| formula | space group | case | functional | remark | result | observed |
|---|---|---|---|---|---|---|
| Ca3MnO4 | C2/m, no. 12 | +1% biaxial strain in the (010) plane | PET-OMat-S+D3(BJ) (machine-learned potential) | - | strain energy Es 1.820 meV per atom; half-trace of the in-plane stress tensor (compression negative) 2.207 GPa | - |
| BrINi | R3m, no. 160 | -1.5% biaxial strain in the (0001) plane | MACE-MPA-0+D3(BJ) (machine-learned potential) | - | strain energy Es 3.501 meV per atom; half-trace of the in-plane stress tensor (compression negative) -1.533 GPa | - |
| Fe3O6Sc | R3, no. 146 | - | DFT (PBE) | doubtful | CBM effective mass 3.26 m₀ | - |
| AgInSb2 | C2/m, no. 12 | - | DFT (r2SCAN) | - | calculated Eg 0.0 eV | - |
| hexagonal close-packed aluminum | - | - | DFT (PBEsol) | - | ΘD (elastic) 394.8 K | Al (Fm-3m): Debye temperature 426 K (calorimetric) |
| CaCl2-type CaBr2 | Pnnm | +2.4% biaxial strain in the (100) plane, other dimensions held | DFT (PBEsol) | - | lowest zone-center optical phonon frequency (negative if imaginary) 26.33 cm-1 | - |
| ordered Hg0.5Zn0.5Te | P3m1, no. 156 | - | Stillinger-Weber (force field) | - | mean atomic volume 31 Å³/atom | - |
| In2Ga3As5 | R3m | - | hybrid DFT (HSE06) | - | calculated Eg 0.6 eV | Ga0.6In0.4As (alloy, F-43m): band gap 0.9 eV (polycrystal, direct, n-type, extrapolated to 0 K, optical absorption) |
| NiRuSi4 | R-3m, no. 166 | - | DFT (PBE) | doubtful: it includes the strain energy of another functional's geometry | E_f -0.3 eV per atom | - |
| ScYO3 | R32 | - | DFT (r2SCAN) | - | volumetric mass density 4.599 g cm⁻³; average nearest-neighbor distance ⟨dNN⟩ 2.156 angstrom; lattice constant a 5.582 angstrom; lattice parameter c 14.60 angstrom; mean Y-site bond distance (CN = 6) 2.278 angstrom | ScYO3 (perovskite, Pnma): density 4.931 g/cm³ (from unit-cell volume) |
| HfO8PbSi2 | Imm2, no. 44 | at 5 GPa | DFT (PBEsol) | - | mean atomic volume 10 Å³/atom | - |
| Cr2Si | P-3m1, no. 164 | - | DFT (PBE) | doubtful | net magnetization 0.6 μB per atom | - |